AlMe2Cl adsorbed on a free monolayer of WS2 (coverage 0.72 × 10¹⁴ cm⁻², molecular state) was studied in r2SCAN+rVV10, where its minimum Al-S distance between adsorbate Al and surface S equals 2.80 angstrom and its largest change in Al–Cl bond distance upon adsorption equals 0.023 angstrom. Within r2SCAN+rVV10, AlCl3 adsorbed on Ge(100)-(2×1), with one SH and one H on each dimer, and every SH on the same side of the row (coverage 0.78 per nm², intact) is found to have a minimum Al-S distance between adsorbate Al and surface S of 2.37 angstrom, a d_min(H···Cl) for S-H···Cl hydrogen bonds donated by the surface of 2.43 angstrom and a largest change in Al–Cl bond distance upon adsorption of 0.068 angstrom. AlMe2Cl adsorbed on a free monolayer of MoS2, with one top S in 16 missing (coverage 0.72 × 10¹⁴ cm⁻², molecular state) was studied in r2SCAN+rVV10, where its minimum Al-S distance between adsorbate Al and surface S equals 2.63 angstrom, its largest change in Al–Cl bond distance upon adsorption equals 0.039 angstrom and its largest change in Al–C bond distance upon adsorption equals 0.011 angstrom.